Sn<sub>2</sub>Ir<sub>2</sub>Ba [Cmme, No. 67], Rh at the Ir position (4-fold site), 1 in every 12 substituted / PET-OMat-S (machine-learned potential) / substitution energy -0.53 eV
Sr4PbSe5 [I4/m], (100) surface, 19.6 Å film / hybrid DFT (HSE06) / surface energy 0.45 J/m²